GGA-PBEsol gives Ba3ZnSe4 (R-3c) (remark: without LO-TO splitting) a top optical phonon of 254 cm-1.
WC gives Fe6SnSi (R-3m) a volume of 11.9 Å³/atom.
r2SCAN meta-GGA gives Ba2PH (P4/nmm) (on the lattice of Ba2AsH) an elastic constant C11 of 13.39 GPa, an elastic constant C12 of 62.64 GPa, an elastic constant C13 of 12.22 GPa, an elastic constant C33 of 79.30 GPa and an elastic constant C44 of 9.92 GPa.
r2SCAN meta-GGA gives W2Al3C5 (R-3m) a volume of 10.0 Å³/atom.
GGA-PBEsol gives an isolated sheet of B2NSb (+2.25% equibiaxial in-plane strain) an energy relative to the unstrained cell of 10.45 meV/atom and a mean in-plane stress, positive in tension of 2.215 N/m.
GLLB-SC predicts that PbIn2SnO6 (R-3) has a mean electron mass of 0.34 m_e.
r2SCAN meta-GGA gives Ba2DyBiO6 (Fm-3m) (at a pressure of 8 GPa) a spin polarisation near the Fermi level of -97.88 % and a largest spin moment on one atom of 4.939 μB.
GGA-PBEsol gives CdCl3 (C2) a volume of 29.5 Å³/atom.
OFR2 gives ScRuNiGe2 (I-4m2) a density of states within about 0.2 eV of the Fermi level of 0.498 states/eV per atom.
r2SCAN meta-GGA gives NaRhF6 (R-3) (+1% (0001) biaxial strain) a calculated band gap of 0.00 eV.
r2SCAN-L gives Fe4PdPtB4 (P4/m) ((001)-layered antiferromagnetic order) a volume of 9.9 Å³/atom.
GGA-PBEsol gives Sn5S2SeTe2 (I4mm) a volume of 27.8 Å³/atom.
GGA-PBEsol gives TaHg3 (P-6m2) an elastic constant C13 of 83.48 GPa, an elastic constant C33 of 162.9 GPa, an elastic constant C44 of 31.97 GPa, a Poisson's ratio (Hill average) of 0.370, a longitudinal speed of sound in a polycrystal of 3.074 km/s and a transverse speed of sound in a polycrystal of 1.396 km/s.
BEEF-vdW predicts that Cu2ZnTiS2Se2 (Fmm2) has a bulk modulus of 63 GPa.
GAM gives CuRhF6 (P-31c) a net moment of 0.25 μB/atom.
r2SCAN+rVV10 predicts that C4H9PO4Se (Pc) has a volume of 11.0 Å³/atom.
GGA-PBEsol predicts that UWN4 (P4/mmm) (under biaxial strain of +1.5% in the (001) plane, other dimensions fixed) has a density of states within about 0.2 eV of the Fermi level of 0.431 states/eV per atom, an energy relative to the unstrained cell of 11.04 meV/atom and a mean in-plane stress, positive in tension of 10.51 GPa.
r2SCAN meta-GGA predicts that Co2PtIr2Al3 (Pmm2) has a net moment of 0.23 μB/atom.
r2SCAN+D3(BJ) gives Ge6H14O5 (C2) (at a pressure of 3 GPa) a volume of 10.4 Å³/atom.
TASK predicts that BaSeBr (Immm) has a calculated smallest direct gap of 2.845 eV.
GGA-PBEsol gives Ti2SiGe3 (C2) a density of states within about 0.2 eV of the Fermi level of 0.359 states/eV per atom.
r2SCAN meta-GGA gives RhNiTi2Al4 (Imm2) a volume of 14.3 Å³/atom.
r2SCAN+D3(BJ) gives C6H6BFO2 (P21/c) (+2% biaxial strain in the (010) plane, other dimensions held) (remark: doubtful) a mean electron mass of 3.59 m_e.
r2SCAN+D3(BJ) gives CdSn3O4 (I4mm) (at a pressure of 4 GPa) a volume of 15.3 Å³/atom.
GGA-PBEsol predicts that hexalithium uranate (R-3m) (+1% (0001) biaxial strain) has a static permittivity of 7.0.
GGA-PBEsol gives MoIr (R-3m) an energy of formation of -0.13 eV/atom.
r2SCAN meta-GGA gives Mn2Co2Al7 (C2/m) a net moment of 0.60 μB/atom.
PBEsol+SOC gives Pr2SeH4 (R-3m) a density of states within about 0.2 eV of the Fermi level of 1.982 states/eV per atom, a largest spin moment on one atom of 1.813 μB and a largest orbital moment on one atom, in size of 1.353 μB.
DFT-LDA predicts that cobalt phosphosulfide (Pca21) (remark: doubtful) has a hole mass (harmonic mean over directions) of 0.511 m_e.
HSE06 hybrid DFT predicts that SnB2VO6 (R-3) (-2.4% uniaxial strain along [0001]) has a net moment of 0.10 μB/atom.
HISS predicts that Mo4AuGeC2 (P-6m2) (-2.4% uniaxial strain parallel to [11-20]) has a calculated band gap of 0.00 eV.
DFT-LDA predicts that Ru3Co (Imm2) has a density of states within about 0.2 eV of the Fermi level of 1.155 states/eV per atom, a mean Fermi velocity of 3.619 10⁵ m/s, a spin polarisation near the Fermi level of 4.42 % and a largest spin moment on one atom of 0.260 μB.